Within a mean-field microkinetic model on RPBE//rev-vdW-DF2 (worse than guessing on published processes), thermal ALD of Ir on Ir(100) from Ir(EtCp)(cod), then O2 (doses: 10 Pa for 2 s then 100 Pa for 10 s, with 5 s purges, cod: 1,5-cyclooctadiene) (remark: this model missed its lab check; the model has no sink for the precursor's carbon, so any that stays limits growth; etching; that may be false, as this functional puts deposition too far uphill; etching may be this functional's error) is found to have a net per-cycle Ir growth at 100 °C of -20000 atoms/nm², a net per-cycle Ir growth at 200 °C of -1.2e+07 atoms/nm², a net per-cycle Ir growth at 300 °C of -8.8e+06 atoms/nm² and a net per-cycle Ir growth at 400 °C of -6.5e+06 atoms/nm².